Computed values

Calculations on TiGaGe in Cmcm with DFT-r2SCAN yield a C11 of 212 GPa, a C12 of 67.3 GPa, a C13 of 107 GPa, a C22 of 163 GPa, a C23 of 59.1 GPa and a C33 of 234 GPa.